Computed values

compound, case, theory, remark, result
isolated neutral Co–Br diatomic system, "lowest electronic state found, relative to the separated-atom limit", scalar-relativistic LDA, not checked against measurements, interaction energy at a separation of 0.6 Å 837.3 eV; interaction energy at a separation of 0.7 Å 486.0 eV; interaction energy at a separation of 0.8 Å 285.2 eV; interaction energy at a separation of 0.9 Å 165.4 eV; interaction energy at a separation of 1 Å 98.56 eV; interaction energy at a separation of 1.1 Å 59.27 eV
isolated neutral Ca–Ir diatomic system, "lowest electronic state found, relative to the separated-atom limit", scalar-relativistic r²SCAN, not checked against measurements, interaction energy at a separation of 0.3 Å 8766.5 eV; interaction energy at a separation of 0.35 Å 5875.0 eV; interaction energy at a separation of 0.4 Å 4042.0 eV; interaction energy at a separation of 0.45 Å 2842.0 eV; interaction energy at a separation of 0.5 Å 2048.7 eV; interaction energy at a separation of 0.6 Å 1135.9 eV
isolated neutral Be–Sb diatomic system, "lowest electronic state found, relative to the separated-atom limit", scalar-relativistic r²SCAN, not checked against measurements, interaction energy at a separation of 1.5 Å 6.018 eV; interaction energy at a separation of 1.6 Å 3.447 eV; interaction energy at a separation of 1.8 Å 0.465 eV; interaction energy at a separation of 2 Å -0.728 eV; interaction energy at a separation of 2.2 Å -1.162 eV
isolated neutral Co–Pt diatomic system, "lowest electronic state found, relative to the separated-atom limit", scalar-relativistic PBE0, "not checked against measurements; lacks spin-orbit coupling, which matters here", interaction energy at a separation of 1.6 Å 5.708 eV; interaction energy at a separation of 1.8 Å 0.062 eV; interaction energy at a separation of 2 Å -2.112 eV
isolated neutral Na–V diatomic system, "lowest electronic state found, relative to the separated-atom limit", scalar-relativistic LDA, not checked against measurements, interaction energy at a separation of 0.45 Å 759.1 eV; interaction energy at a separation of 0.5 Å 548.0 eV; interaction energy at a separation of 0.6 Å 305.9 eV; interaction energy at a separation of 0.7 Å 186.9 eV; interaction energy at a separation of 0.8 Å 122.9 eV; interaction energy at a separation of 0.9 Å 83.23 eV
isolated neutral Al–Ir diatomic system, "lowest electronic state found, relative to the separated-atom limit", scalar-relativistic r²SCAN, not checked against measurements, interaction energy at a separation of 0.6 Å 795.9 eV; interaction energy at a separation of 0.7 Å 469.2 eV; interaction energy at a separation of 0.8 Å 288.0 eV
isolated neutral Br–In diatomic system, "lowest electronic state found, relative to the separated-atom limit", scalar-relativistic LDA, not checked against measurements, interaction energy at a separation of 0.3 Å 10239.7 eV; interaction energy at a separation of 0.35 Å 6935.4 eV; interaction energy at a separation of 0.4 Å 4911.6 eV; interaction energy at a separation of 0.45 Å 3457.2 eV; interaction energy at a separation of 0.5 Å 2488.7 eV; interaction energy at a separation of 0.6 Å 1400.5 eV
isolated neutral Sb–Ir diatomic system, "lowest electronic state found, relative to the separated-atom limit", scalar-relativistic MP2, not checked against measurements, interaction energy at a separation of 0.9 Å 496.1 eV; interaction energy at a separation of 1 Å 314.2 eV